Computed values

With DFT (PBEsol), we obtain for the (110) surface of RuGe in Pm-3m (10.6 Å film) a work function of 4.93 eV.

With DFT (r2SCAN), we obtain for GeO4Si in P2_1 a shortest distance between two atoms of 1.611 Å.

Calculations on AsHf3PS3 in P-6 with DFT (PBEsol) (remark: doubtful: the cell and its end members may not have kept one structure) yield an energy of mixing from Hf3As2S3 and Hf3P2S3 in the P-62m structure of -2.186 meV/atom.

Calculations on the (10-10) surface plane of CN2Ti2V in P-3m1 (7.8 Å film) with DFT (PBE) (remark: doubtful) yield a surface energy of 2.59 J/m2.

Calculations on the (100) surface plane of Al5Zn2 in C2/m (9.4 Å film) with DFT (PBE) yield a density of states within about 0.2 eV of the Fermi level of 0.432 states/eV per atom.

With PET-OMat-S (machine-learned potential), we obtain for FeNi2 in I4/mmm (remark: without LO-TO splitting) a top optical phonon of 281 cm-1.

With HSE06@PBE, we obtain for the (0001) surface of alpha-Ga2O3 in R-3c (6.8 Å film) a calculated band gap of 4.52 eV. As measured, bulk Ga2O3 (α, corundum, R-3c) has a band gap of 5.1 eV.

Calculations on a neutral Pb-on-Se antisite in rock-salt PbSe in Fm-3m (32-atom cell) with DFT (PBE) yield a mean outward shift of the defect site's first shell of neighbours of 0.096 Å and a largest shift of a host atom of 0.096 Å.

With DFT (PBEsol), we obtain for a neutral Ga-site vacancy (V_Ga) in GaInO4Zn in R3m (28-atom cell) a net spin moment of the cell of 3 μB and a largest spin moment on one atom of 0.377 μB.

Calculations on the (110) surface plane of InN5Sc4 in I4/mmm (6.8 Å film) with DFT (PBE) yield a surface energy of 1.05 J/m2.

With DFT (PBE), we obtain for a (001) film of CrP (about 9 Å thick, with Sb for the outermost P) a net moment of 0.48 μB/atom.

Calculations on Sb substituting for Sn (Sb_Sn) (site 3 of 3) in S2Se4Sn3 in P3m1 (1 in 12) with PBE+D3(BJ) (remark: doubtful: the moment doesn't fit the electron count, so bands are partly filled on this k-mesh) yield a net spin moment of the cell of 0.555 μB and a largest spin moment on one atom of 0.055 μB.